compound & case & theory & remark & ground-state intrinsic atomic orbital (IAO) charge on the fluorine atom [e] \\
\hline
single-layer WSe2 with an amorphous HfO2 overlayer & added F atom (bonded to 1 Hf at 1.92 Å; 0.1 Å into the monolayer WSe2 from the interface) at a Se vacancy with added 2 F (charge -1; spin moment 1 μB; 1.3 Å into the monolayer WSe2 from the interface) in a stack & HSE06 on HSE06+D3(BJ) geometries & one small model of the interface & -0.52 \\